First-principles data

When interstitial H near the interface of Al2O3 on cation-terminated In0.5Ga0.5As(001) (0.4 Å into the amorphous Al2O3 from interface 1, the upper cation-terminated (001) face of In0.5Ga0.5As against Al2O3, bonded to 1 O at charge +1, bonded to 1 In at charge -1) is calculated with HSE06 (remark: one site in one model; shallow levels aren't counted), the charge state stable throughout the band gap of In0.5Ga0.5As is 1 e.